Calculated properties

ΔSCF with r2SCAN gives the center formed by B→C substitution at (-1,0) and (1,2), N→C at (0,1) and (1,1), N→O at (-1,1) and B→Be at (-1,1) in (+2.5, +2.5)%-strained hexagonal BN a triplet above the ground state of 1.83 eV.